compound  space group  theory  E_form [eV/atom]
YZnAsO  P4/nmm, No. 129  DFT-HSE06  -1.96
Sr32TiV7N32  P1, No. 1  DFT-r2SCAN  -1.12
Hf4CN3  R-3m, No. 166  DFT-r2SCAN  -1.72
Hg8Zn3RuTe12  P1, No. 1  r2SCAN+rVV10  -0.17
La2NiS  R-3m, No. 166  r2SCAN+rVV10  -1.22
TlTi4S8  R-3m  DFT-r2SCAN  -1.44
GaGeSe3  P-31m, No. 162  r2SCAN+rVV10  -0.42
Hf36AlSn18P17  P-3m1, No. 164  DFT-r2SCAN  -0.84
LaY3Sc4O12  Pm, No. 6  DFT-r2SCAN  -3.84
Zr15NbO32  I222  DFT-r2SCAN  -3.65
RePt8  I4/mmm, No. 139  DFT-r2SCAN  -0.05
Ti7Nb(CO3)16  P-1, No. 2  r2SCANh  -1.96
Ta2VS6  Cm, No. 8  r2SCAN+rVV10  -1.17
CoB  Pnma  DFT-r2SCAN  -0.28
LiAu6Zn2  P42/mnm, No. 136  DFT-r2SCAN  -0.26
Zn2Ni(BC4N4)3(CN)4  P3m1, No. 156  r2SCAN+rVV10  0.34
Mn8Ni9Al18Sb  C2/m, No. 12  DFT-r2SCAN  -0.42
K16TlBi7Cl40  Cm, No. 8  HSEsol  -1.61
YFe4Si2  Pnnm, No. 58  DFT-r2SCAN  -0.39
ordered TaTe0.5S1.5  Imm2, No. 44  r2SCAN+rVV10  -1.00
NaSn3Se4  I4/mmm, No. 139  r2SCAN+rVV10  -0.64
In15MoSe16S8  Cm  r2SCAN+rVV10  -0.57
BiSc3S6  Pnma  r2SCAN+rVV10  -1.74
CsNi2As2  C2/m  r2SCAN+rVV10  -0.48